Computed values

compound & system & method & remark & effective correlation energy U (charge 0) [eV] \\
\hline
interstitial H near SiO2 on Si-strained Si0.75Ge0.25(001) & 5.4 Å into the amorphous SiO2 from interface 1, bonded to 1 O at charge +1, bonded to 1 Si at charge -1 & HISS & one site in one model; its depth differs with its charge; the same calculation in HSE06 missed its lab check & -0.43 \\